N on O's site in amorphous InGaZnO4 of low density (5.24 g/cm³), charge +1, as N bonded to an O, with O bonded to Ga at 1.90 Å, In at 2.42 Å, and N bonded to Ga at 1.91 Å, Zn at 2.00 Å, Ga at 2.02 Å by r2SCAN (remark: a learned potential made the glass; the holes would rather be in the valence band) -> O–N bond length 1.513 Å, highest local vibrational mode frequency of the defect (harmonic, frozen host) 809 cm-1, net atomic charge of that O from Bader analysis -0.89 e, net atomic charge of that N from Bader analysis -0.91 e